Computed values

otherwise H-passivated (111) surface of Si, band of the Si-H stretch of SiH bonded to three Si (one mode per cell) at the reacting site after the step SiH4(g) → SiH3* + H* (at two neighbouring top atoms (bare Si and bare Si)), supercell cross-section 1.2 nm² by rev-vdW-DF2 (remark: not checked against measurements; the product may have lower forms) => IR intensity per cell from the dynamic dipole normal to the surface 11 km/mol
amorphous SiO2 slab bearing 4.1 OH per square nanometer of surface, band of the rock of CH3 bonded to N (the 2nd highest in wavenumber of 3 such; 3 modes per cell) at the reacting site before the step O-H* + O-Hf(C5H5)(NMe2)2* → (O)2Hf(C5H5)(NMe2)* + HNMe2 (earlier: HfCp(NMe2)3 binds at O-H and loses NMe2 as HNMe2), supercell cross-section 1.5 nm² by r²SCAN+rVV10 (remark: not checked against measurements; one small patch, and a learned potential made the glass) => IR intensity per cell from the dynamic dipole normal to the surface 3.2 km/mol
NH2/NH-terminated β-Si3N4(0001) (6.0 NH2 nm⁻², 6.0 NH nm⁻²), band of the N-H stretch of hydrogen-bonded NH2 bonded to two Si (the higher in wavenumber of 2 such; one mode per cell) at the reacting site before the step N-MoCl4* + NH3 → N-MoCl3(NH2)* + HCl (earlier: MoCl5 binds at N-H and loses Cl as HCl; one surface proton had also moved), supercell cross-section 1.5 nm² by DFT-PBEsol (remark: not checked against measurements) => IR intensity per cell from the dynamic dipole normal to the surface 130 km/mol
hydroxylated (0001) surface of α-Al2O3 at a bridging OH coverage of 15.3 nm⁻², band of the bend of OH bonded to two Al (mixed with the rock of CH3 bonded to Si; the 3rd highest in wavenumber of 3 such; 2 modes per cell) at the reacting site after the step O-H* + SiMe3Cl → O-SiMe3* + HCl, supercell cross-section 1.4 nm² by DFT-PBEsol (remark: not checked against measurements; the product may have lower forms) => IR intensity per cell from the dynamic dipole normal to the surface 9.0 km/mol